Ni2GeS4 in Fd-3m, -1.5% biaxial strain in the (001) plane / PET-OMat-S (machine-learned potential) / E_strained − E_unstrained: 1.454 meV per atom / mean in-plane stress σ∥ (positive = tensile): -0.698 GPa
Hf₂Ge in I4/mcm, +0.5% uniaxial strain parallel to [001] / DFT (PBEsol) / E_strained − E_unstrained: 0.334 meV per atom / σ (uniaxial, tension positive): 1.180 GPa
SnGeSeTe in Pm, +1.5% biaxial strain in the (001) plane / r2SCAN+rVV10 / E_strained − E_unstrained: 2.549 meV per atom / mean in-plane stress σ∥ (positive = tensile): 1.025 GPa
anticotunnite Li₂O, +3% biaxial (100) strain at constant perpendicular cell length / rigid-ion Morse (force field) / E_strained − E_unstrained: 8.869 meV per atom / mean in-plane stress σ∥ (positive = tensile): 5.424 GPa
Ga₂SnTe in I-42d, +3% uniaxial strain parallel to [100] / PET-OMat-S (machine-learned potential) / E_strained − E_unstrained: 3.093 meV per atom / σ (uniaxial, tension positive): 1.068 GPa
Cd₆S₂SeTe₃ in P3m1, biaxial ε∥ = -1.6%, (10-10) plane / DFT (PBEsol) / E_strained − E_unstrained: 3.432 meV per atom / mean in-plane stress σ∥ (positive = tensile): -1.101 GPa
Ti₅Ru₆ in Immm, +2% biaxial (100) strain at constant perpendicular cell length / PET-OMAD-S (machine-learned potential) / E_strained − E_unstrained: 14.77 meV per atom / mean in-plane stress σ∥ (positive = tensile): 7.793 GPa
ordered In₀.₆₂₅Ga₀.₃₇₅Se in P3m1, +2% uniaxial strain parallel to [11-20] / MACE-MPA-0+D3(BJ) (machine-learned potential) / E_strained − E_unstrained: 2.079 meV per atom / σ (uniaxial, tension positive): 1.159 GPa
Y₂SeO₆ in I-42m, biaxial ε∥ = -2%, (110) plane / PET-MAD-S 1.6 (machine-learned potential) / E_strained − E_unstrained: 8.931 meV per atom / mean in-plane stress σ∥ (positive = tensile): -5.446 GPa
Zr₂Si in Pnma, biaxial ε∥ = +1.2%, (001) plane / PET-MAD-S 1.6 (machine-learned potential) / E_strained − E_unstrained: 3.265 meV per atom / mean in-plane stress σ∥ (positive = tensile): 2.173 GPa
ordered InGa₀.₅Al₀.₅O₃ in Cm, biaxial ε∥ = +0.5%, (010) plane / DFT (PBEsol) / E_strained − E_unstrained: 0.413 meV per atom / mean in-plane stress σ∥ (positive = tensile): 1.446 GPa
CaRh3Ge2 in P6/mmm, -1% uniaxial strain along [0001] / OFR2 / E_strained − E_unstrained: 2.050 meV per atom / σ (uniaxial, tension positive): -2.486 GPa
K₄WO₅ in I4, biaxial ε∥ = -1%, (110) plane / DFT (r2SCAN) / E_strained − E_unstrained: 0.791 meV per atom / mean in-plane stress σ∥ (positive = tensile): -0.750 GPa
ordered Si₀.₅Ge₀.₅ in P-6m2, biaxial ε∥ = +0.75%, (10-10) plane / PET-MAD-S 1.6 (machine-learned potential) / E_strained − E_unstrained: 1.417 meV per atom / mean in-plane stress σ∥ (positive = tensile): 1.315 GPa
ordered Rb₁.₅K₀.₅ZnPb in Pm, biaxial ε∥ = -0.75%, (001) plane / DFT (PBEsol) / E_strained − E_unstrained: 0.205 meV per atom / mean in-plane stress σ∥ (positive = tensile): -0.088 GPa
AgCu in P21/m, +1.5% uniaxial strain along [001], other dimensions held / EAM (force field) / E_strained − E_unstrained: 1.710 meV per atom / σ (uniaxial, tension positive): 2.449 GPa